First-principles data

* AgAl2Cu4Ni in R3m, (11-20)-oriented surface, film thickness 8.3 Å: hybrid DFT (HSE06) vacuum work function 4.7 eV
* BrClHTl in Cm, (010)-oriented surface, film thickness 15.0 Å: HISS ionization energy 6.9 eV
* Co2Cu8NiPt3 in C2: DFT (PBEsol) electronic density of states near the Fermi level (within about 0.4 eV) 0.841 states/eV per atom, spin polarization near the Fermi level -51.35 %, max. atomic spin moment m_s 1.765 μB, energy of mixing ΔE_mix (reference states: CoPt2Cu4 and CoNi2Cu4, both in space group Immm) 3.552 meV atom⁻¹
* IrCoNiAl3 in Amm2, (010) surface, 8.2 Å film: v2-sregTM (remark: doubtful) vacuum work function 4.9 eV